{"formula": "Ag(001) on Pb-ended PbTiO3(100) (tetragonal perovskite structure)", "xc": "r²SCAN+rVV10", "remark": "this method failed a lab check: a work of adhesion's change between two substrates", "work of separation [J/m²]": 0.700, "work of adhesion (at most twice the metal's surface energy) [J/m²]": 0.699, "contact angle [degrees]": 117}
{"formula": "Fm-3m Ag(100) on Fd-3m MgRh2O4(100)", "xc": "r²SCAN+rVV10", "remark": "this method failed a lab check: work of separation", "work of separation [J/m²]": 1.48}
{"formula": "Re(10-11) on top of ZrSiO4(110)", "xc": "r²SCAN+rVV10 with HSE06 band edges", "remark": "this method failed a lab check: a barrier's change between two metals on one substrate", "electron barrier [eV]": 1.80, "hole barrier [eV]": 4.69}
{"formula": "Na(110) on a Nb6C5(021) substrate", "xc": "r²SCAN+rVV10", "work of separation [J/m²]": 1.36, "shortest distance across [Å]": 2.45, "contact potential [eV]": -0.494}
{"formula": "hexagonal NbN(10-10) on top of MgS(100)", "xc": "r²SCAN+rVV10 with HSE06 band edges", "remark": "this method failed a lab check: a barrier's change between two metals on one substrate", "electron barrier [eV]": 3.13, "hole barrier [eV]": 0.705}
{"formula": "film of SrN2O6(100) on Cs2S(100)", "xc": "r²SCAN+rVV10 with HSE06 band edges", "valence offset (film less substrate) [eV]": -4.64, "conduction offset (film less substrate) [eV]": -2.08}
{"formula": "ZnTi3B4", "sg": "P-6m2, hexagonal", "xc": "r²SCAN", "density [g/cm³]": 4.91, "energy above competing phases [meV/atom]": 66, "cohesive energy [eV/atom]": 5.88, "states at Fermi level [per eV per atom]": 0.29}
{"formula": "WC(10-10) on an AuSn4(010) substrate", "xc": "r²SCAN+rVV10", "work of separation [J/m²]": 1.95, "shortest distance across [Å]": 2.24, "contact potential [eV]": 1.03}
{"formula": "Fe3Al(111) on a Ru(0001) substrate", "xc": "r²SCAN+rVV10", "work of separation [J/m²]": 4.34, "shortest distance across [Å]": 2.39, "contact potential [eV]": -1.33}
{"formula": "Ti2AlN(0001) on top of BeO(10-10)", "xc": "r²SCAN+rVV10 with HSE06 band edges", "remark": "this method failed a lab check: a barrier's change between two metals on one substrate", "electron barrier [eV]": 4.47, "hole barrier [eV]": 5.13}
{"formula": "Ba3Nb2O8(0001) on a SiC(111)B [F-43m] substrate", "xc": "r²SCAN+rVV10", "work of separation [J/m²]": 1.87, "shortest distance across [Å]": 1.66}
{"formula": "TaSi2(10-10) on a trigonal SiO2(01-11) substrate, fit 2", "xc": "r²SCAN+rVV10", "shortest distance across [Å]": 1.90, "interface dipole [eV]": -0.559}
{"formula": "HfSiS(001) on a ZnF2(100) substrate", "xc": "r²SCAN+rVV10", "shortest distance across [Å]": 2.13, "interface dipole [eV]": 0.123}
{"formula": "Im-3m Fe(100) on Fm-3m Cu(100), fit 2", "xc": "r²SCAN+rVV10", "work of separation [J/m²]": 3.03, "shortest distance across [Å]": 2.37, "contact potential [eV]": -0.757}
{"formula": "P4mm BaTiO3(110) on P42/mnm MnF2(100)", "xc": "r²SCAN+rVV10 with HSE06 band edges", "valence offset (film less substrate) [eV]": -0.501, "conduction offset (film less substrate) [eV]": -2.03}
{"formula": "I-43m Ca4Al6O13(100) on Pm-3m BaSnO3(100)", "xc": "r²SCAN+rVV10", "work of separation [J/m²]": 1.67, "shortest distance across [Å]": 1.79, "interface dipole [eV]": -0.240}
{"formula": "CuAu(101) on MgO(001) (rock salt structure)", "xc": "r²SCAN+rVV10", "remark": "this method failed a lab check: a work of adhesion's change between two substrates", "work of separation [J/m²]": 0.710, "work of adhesion (at most twice the metal's surface energy) [J/m²]": 0.715, "contact angle [degrees]": 119}
{"formula": "In(101)/Hf-ended SrHfO3(010) stack", "xc": "r²SCAN+rVV10", "spacing [Å]": 2.58}
{"formula": "film of ZnGa2O4(100) on LiCoO2(10-14), fit 2", "xc": "r²SCAN+rVV10 with HSE06 band edges", "valence offset (film less substrate) [eV]": -3.16, "conduction offset (film less substrate) [eV]": -3.00}
{"formula": "P42/mnm V8N(100) on Fm-3m GeTe(100)", "xc": "r²SCAN+rVV10", "remark": "this method failed a lab check: work of separation", "work of separation [J/m²]": 3.44}
{"formula": "PbZrO3(001) on a Sr2In2O5(100) substrate", "xc": "r²SCAN+rVV10", "shortest distance across [Å]": 1.96}
{"formula": "GaAsSb (Sb fraction 0.3125)–Al0.5625Ga0.4375As0.6875Sb0.3125 heterointerface (substrate: GaAs(001))", "xc": "HSE06 + SOC", "electron barrier from the first layer into the second [eV]": 0.186, "hole barrier from the first layer into the second [eV]": 0.256, "calculated first layer's gap [eV]": 0.909, "calculated second layer's gap [eV]": 1.35}
{"formula": "GaSb/In0.75Al0.25As0.5Sb0.5 on InP0.6875Sb0.3125(001)", "xc": "HSE06 + SOC", "electron barrier from the first layer into the second [eV]": -0.339, "hole barrier from the first layer into the second [eV]": 0.288, "calculated first layer's gap [eV]": 0.610, "calculated second layer's gap [eV]": 0.560}
{"formula": "Fm-3m LaN(100) on Pnnm FeAs2(101)", "xc": "r²SCAN+rVV10 with HSE06 band edges", "valence offset (film less substrate) [eV]": -0.270, "conduction offset (film less substrate) [eV]": -0.952}
{"formula": "ZrSe2 on PtSeS", "xc": "r²SCAN+rVV10 with HSE06 band edges", "remark": "this method failed a lab check: barrier for holes", "hole barrier from the lower sheet into the upper [eV]": -0.712}
{"formula": "film of PtF4(010) on SrSi6N8(010)", "xc": "r²SCAN+rVV10 with HSE06 band edges", "valence offset (film less substrate) [eV]": -2.03, "conduction offset (film less substrate) [eV]": -3.17}
{"formula": "Pm-3m BaMoO3(111) on P63/mmc MoTe2(0001)", "xc": "r²SCAN+rVV10", "shortest distance across [Å]": 2.66, "interface dipole [eV]": -0.270}
{"formula": "CuGaS2(110) on a cubic ZnS(110) substrate", "xc": "r²SCAN+rVV10", "work of separation [J/m²]": 1.31, "shortest distance across [Å]": 2.28, "interface dipole [eV]": 0.164}
{"formula": "SrCO3(001) on a SnF3(111) substrate", "xc": "r²SCAN+rVV10", "work of separation [J/m²]": 0.818, "shortest distance across [Å]": 2.21, "interface dipole [eV]": -1.50}
{"formula": "Na(110) on a TlBr(110) substrate", "xc": "r²SCAN+rVV10", "shortest distance across [Å]": 2.80, "interface dipole [eV]": -0.661}
{"formula": "Au(111) on a SrSb2O6(10-11) substrate", "xc": "r²SCAN+rVV10", "remark": "this method failed a lab check: work of separation", "work of separation [J/m²]": 0.892}
{"formula": "2D heterostructure ZnPS3/GeSe", "xc": "r²SCAN+rVV10 with HSE06 band edges", "electron barrier from the lower sheet into the upper [eV]": -0.168}